We ran rev-vdW-DF2 on BaPbO2 (space group Cc) and found that its density ρ is 7.77 g/cm^3 and its energy relative to the most stable decomposition products is -20 meV/atom.

We ran r2SCAN+U on Rb2YTiCl6 (space group P-3m1) and found that its density ρ is 3.00 g/cm^3 and its energy relative to the most stable decomposition products is 99 meV/atom.

We ran DFT (PBE) on Li3Si (space group Fm-3m) and found that its density ρ is 1.40 g/cm^3, its energy relative to the most stable decomposition products is 43 meV/atom, its cohesive energy is 2.56 eV/atom and its total density of states (TDOS) at EF is 0.34 per eV per atom.

We ran DFT (r2SCAN) on WMn2Co4Ge (space group I41/amd) and found that its density ρ is 10.22 g/cm^3, its cohesive energy is 4.82 eV/atom and its total density of states (TDOS) at EF is 0.16 per eV per atom.

We ran r2SCAN+D3 on YSb3F12 (space group Cm) and found that its density ρ is 4.80 g/cm^3 and its energy relative to the most stable decomposition products is 52 meV/atom.

We ran DFT (r2SCAN) on NaNi2O4 (space group C2/m) (treated as non-magnetic) and found that its density ρ is 4.50 g/cm^3, its cohesive energy is 4.31 eV/atom and its total density of states (TDOS) at EF is 0.902 per eV per atom.

When ScFe2Ge2 (space group Pbcm) is calculated with DFT (r2SCAN), the density ρ is 6.92 g/cm^3, the energy relative to the most stable decomposition products is 42 meV/atom and the cohesive energy is 4.59 eV/atom.

When LaHf2N3 (space group P-3m1) (treated as non-magnetic) is calculated with DFT (r2SCAN), the density ρ is 11.10 g/cm^3, the cohesive energy is 7.02 eV/atom and the total density of states (TDOS) at EF is 0.228 per eV per atom.

When LuRu3SiB (space group P6/mmm) is calculated with DFT (r2SCAN), the density ρ is 10.02 g/cm^3, the energy relative to the most stable decomposition products is 58 meV/atom, the cohesive energy is 6.26 eV/atom and the total density of states (TDOS) at EF is 0.78 per eV per atom.

When Rh4CdSbAs2 (space group P4/mmm) is calculated with DFT (PBE), the density ρ is 9.18 g/cm^3, the energy relative to the most stable decomposition products is 84 meV/atom, the cohesive energy is 4.36 eV/atom and the total density of states (TDOS) at EF is 0.50 per eV per atom.

We ran DFT (r2SCAN) on Rb3SbAs6 (space group R3m) and found that its density ρ is 3.51 g/cm^3 and its cohesive energy is 2.58 eV/atom.

We ran DFT (r2SCAN) on Sc2CrBe3 (space group P6_3/mmc) (treated as non-magnetic) and found that its density ρ is 3.45 g/cm^3, its cohesive energy is 3.71 eV/atom and its total density of states (TDOS) at EF is 0.85 per eV per atom.

We ran r2SCAN+rVV10 on RbNa2P (space group Pmmn) and found that its density ρ is 2.30 g/cm^3, its energy relative to the most stable decomposition products is 13 meV/atom and its cohesive energy is 2.07 eV/atom.

We ran DFT (r2SCAN) on Li2BaSi2O6 (space group P2_1) and found that its density ρ is 3.55 g/cm^3, its energy relative to the most stable decomposition products is 39 meV/atom and its cohesive energy is 5.80 eV/atom.

When CaCo2Ge2 (space group I4/mmm) is calculated with DFT (r2SCAN), the density ρ is 6.32 g/cm^3, the energy relative to the most stable decomposition products is -58 meV/atom, the cohesive energy is 4.26 eV/atom and the total density of states (TDOS) at EF is 0.33 per eV per atom.

We ran DFT (r2SCAN) on Ca2EuSbO6 (space group R3) and found that its density ρ is 5.40 g/cm^3, its energy relative to the most stable decomposition products is 25 meV/atom and its cohesive energy is 5.32 eV/atom.

When CoVO2(OH)2 (space group P2_1) is calculated with r2SCAN+rVV10, the density ρ is 4.53 g/cm^3 and the cohesive energy is 4.96 eV/atom.

We ran DFT (r2SCAN) on CsKAuP (space group Ama2) and found that its density ρ is 5.17 g/cm^3, its energy relative to the most stable decomposition products is 25 meV/atom and its cohesive energy is 2.65 eV/atom.

When BaTi(BO3)2 (space group P6_3/m) (treated as non-magnetic) is calculated with r2SCAN+rVV10, the density ρ is 4.21 g/cm^3 and the cohesive energy is 6.78 eV/atom.

When TiTaVB6 (space group R3m) is calculated with DFT (PBE), the density ρ is 7.41 g/cm^3, the energy relative to the most stable decomposition products is 15 meV/atom, the cohesive energy is 7.08 eV/atom and the total density of states (TDOS) at EF is 0.30 per eV per atom.

We ran DFT (r2SCAN) on Fe7As (space group Im-3m) and found that its density ρ is 7.99 g/cm^3, its energy relative to the most stable decomposition products is 8 meV/atom, its cohesive energy is 4.47 eV/atom and its total density of states (TDOS) at EF is 0.42 per eV per atom.

We ran DFT (r2SCAN) on Hf6Ta7B16 (space group Imm2) and found that its density ρ is 12.94 g/cm^3, its energy relative to the most stable decomposition products is 9 meV/atom, its cohesive energy is 7.57 eV/atom and its total density of states (TDOS) at EF is 0.19 per eV per atom.

When Cs2S3 (space group Cmc2_1) is calculated with r2SCAN+rVV10, the density ρ is 3.60 g/cm^3, the energy relative to the most stable decomposition products is -38 meV/atom and the cohesive energy is 3.18 eV/atom. In experiments on it, the density is 3.47 g/cm³.

We ran DFT (r2SCAN) on CuNiO2 (space group I41/amd) and found that its density ρ is 6.77 g/cm^3 and its cohesive energy is 4.50 eV/atom.